[r²SCAN+rVV10] C2H6/W(110), clean surface, adsorbed without dissociation, 0.88/nm²: shortest bond from adsorbate H to surface W = 2.41 Å, largest change in C-H bond length on adsorption = 0.018 Å, largest change in C-C bond length on adsorption = -0.008 Å